First-principles data

1. HfZrO4 (space group Pc), Ga on Hf's site next to Mg on Hf's site, an ordered alloy: r2SCAN (remark: the host may rearrange around Ga_Hf–Mg_Hf(0); the host may rearrange around Mg_Hf(0)) complex binding energy (Ga_Hf^{0} + Mg_Hf^{0} ⇌ (Ga_Hf–Mg_Hf)^{0}, energy released on pairing) 1.00 eV
2. gallium nitride (GaN), interstitial fluorine next to a vacancy on the gallium sublattice: HSE06 (remark: v_Ga–F_i(0) can rearrange into a lower defect; v_Ga–F_i can rearrange into a lower defect; F_i can rearrange into a lower defect) complex binding energy (neutral defects, energy released on pairing) 2.98 eV
3. α-alumina (space group R-3c, No. 167), interstitial hydrogen next to aluminum-site zinc: HSE06 complex binding energy (p-type limit, E_F = E_v, energy released on pairing) 0.24 eV, complex binding energy (E_F = E_v + E_g/2, energy released on pairing) 0.89 eV, complex binding energy (n-type limit, E_F = E_c, energy released on pairing) -0.20 eV, complex binding energy (neutral defects, energy released on pairing) 5.94 eV
4. zinc oxide (ZnO), zinc-site silicon next to zinc-site magnesium: PBE0 complex binding energy (Mg_Zn^{0} + Si_Zn^{2+} ⇌ (Mg_Zn–Si_Zn)^{2+}, energy released on pairing) -0.01 eV
5. silicon (Si), interstitial manganese next to a substitutional gold impurity: HSE06 complex binding energy (Au_Si^{0} + Mn_i^{+} ⇌ (Au_Si–Mn_i)^{+}, energy released on pairing) 1.42 eV, complex binding energy (Au_Si^{-} + Mn_i^{+} ⇌ (Au_Si–Mn_i)^{0}, energy released on pairing) 1.64 eV, complex binding energy (Au_Si^{-} + Mn_i^{0} ⇌ (Au_Si–Mn_i)^{-}, energy released on pairing) 1.79 eV
6. monoclinic ZrO2 (space group P21/c), Ca on Zr's site next to Mg on Zr's site: HSE06 complex binding energy (Ca_Zr^{2-} + Mg_Zr^{2-} ⇌ (Ca_Zr–Mg_Zr)^{4-}, energy released on pairing) -0.57 eV
7. IGZO (InGaZnO4) (space group P2/m, No. 10), interstitial fluorine next to indium-site tin, an ordered alloy: PBE0 (remark: Sn_In–F_i(0) is lower with its parts further apart; Sn_In–F_i can rearrange into a lower defect; F_i can rearrange into a lower defect) complex binding energy (Sn_In^{+} + F_i^{-} ⇌ (Sn_In–F_i)^{0}, energy released on pairing) 0.20 eV
8. monoclinic hafnium oxide (space group P2_1/c, No. 14), oxygen-site sulfur next to oxygen-site fluorine: HSE06 (remark: a level of F_O–S_O may be missing) complex binding energy (F_O^{+} + S_O^{2+} ⇌ (F_O–S_O)^{3+}, energy released on pairing) -0.12 eV, complex binding energy (F_O^{+} + S_O^{0} ⇌ (F_O–S_O)^{+}, energy released on pairing) 0.29 eV, complex binding energy (F_O^{0} + S_O^{-} ⇌ (F_O–S_O)^{-}, energy released on pairing) 0.72 eV
9. monoclinic gallium oxide, interstitial lithium next to oxygen-site sulfur: r2SCAN (remark: S_O–Li_i(+5) may not be converged; S_O(+4) may not be converged; the host may rearrange around S_O(+4)) complex binding energy (S_O^{4+} + Li_i^{+} ⇌ (S_O–Li_i)^{5+}, energy released on pairing) -1.08 eV
10. aluminum nitride (AlN), aluminum-site zirconium next to aluminum-site magnesium: HSE06 complex binding energy (Mg_Al^{0} + Zr_Al^{+} ⇌ (Mg_Al–Zr_Al)^{+}, energy released on pairing) 0.18 eV, complex binding energy (Mg_Al^{-} + Zr_Al^{+} ⇌ (Mg_Al–Zr_Al)^{0}, energy released on pairing) 0.62 eV, complex binding energy (Mg_Al^{-} + Zr_Al^{0} ⇌ (Mg_Al–Zr_Al)^{-}, energy released on pairing) 0.16 eV
11. hexagonal lanthanum oxide, lanthanum-site strontium next to lanthanum-site silicon: HSE06 (remark: the host may rearrange around Si_La–Sr_La(+2); the host may rearrange around Sr_La(+1)) complex binding energy (Si_La^{+} + Sr_La^{+} ⇌ (Si_La–Sr_La)^{2+}, energy released on pairing) 0.84 eV
12. rutile germanium dioxide (space group P4_2/mnm, No. 136), vacancy on the germanium sublattice next to germanium-site silicon: r2SCAN (remark: Si_Ge–v_Ge can rearrange into a lower defect; v_Ge can rearrange into a lower defect) complex binding energy (Si_Ge^{0} + V_Ge^{2-} ⇌ (Si_Ge–V_Ge)^{2-}, energy released on pairing) 0.23 eV, complex binding energy (Si_Ge^{0} + V_Ge^{3-} ⇌ (Si_Ge–V_Ge)^{3-}, energy released on pairing) 0.18 eV